Computed values

clean ruthenium (0001) surface, reaction Hf(NMe2)4 → Hf(NMe2)3* + NMe2* (Hf(NMe2)4 = tetrakis(dimethylamido)hafnium) at a full inhibitor layer of 1,2,4-triazole (bound by triazole → C2H3N3*; 3.8 per nm²), 1.57 nm² cell | optB88-vdW//r2SCAN+rVV10 (remark: not checked against measurements; the inhibitors move aside, over an unknown barrier) | reaction energy from the separated reactants to the adsorbed products 0.18 eV